reaction Ir(cod)(Cp)* + O* → Ir(cyclo[CCH2CH2CHCHCH2CH2CH])(Cp)* + OH* on Ir(111), cod: 1,5-cyclooctadiene; rev-vdW-DF2 (remark: a lower path, on which other bonds change too, may exist); C–H distance in the transition state, breaking bond 1.49 Å; d(H–O) at the transition state for the incipient bond 1.38 Å; transition-state imaginary-mode wavenumber with immobile slab atoms, sign dropped 1303 cm^-1; q_Bader(ads) at the TS -0.31 e; ZPE correction to Ea,fwd -0.11 eV
the reaction CHNC(CH3)NC* + O* → CNC(CH3)NC* + OH* on Rh(111); rev-vdW-DF2; C–H distance in the transition state, breaking bond 1.46 Å; d(H–O) at the transition state for the incipient bond 1.17 Å; transition-state imaginary-mode wavenumber with immobile slab atoms, sign dropped 1317 cm^-1; q_Bader(ads) at the TS -1.13 e; ZPE correction to Ea,fwd -0.16 eV
surface reaction CHC(CF3)O(ads) + O(ads) → CC(CF3)O(ads) + OH(ads) on Ru(0001); rev-vdW-DF2; C–H distance in the transition state, breaking bond 1.49 Å; d(H–O) at the transition state for the incipient bond 1.28 Å; transition-state imaginary-mode wavenumber with immobile slab atoms, sign dropped 1658 cm^-1; q_Bader(ads) at the TS -1.62 e; ZPE correction to Ea,fwd -0.15 eV
reaction MoCp(CO)2(NO)* + O* → Mo(cyclo[CCHCHCHCH])(CO)2(NO)* + OH* on Mo(111); rev-vdW-DF2 (remark: further bonds break past the saddle); C–H distance in the transition state, breaking bond 1.40 Å; d(H–O) at the transition state for the incipient bond 1.24 Å; transition-state imaginary-mode wavenumber with immobile slab atoms, sign dropped 1355 cm^-1; q_Bader(ads) at the TS -3.70 e; ZPE correction to Ea,fwd -0.14 eV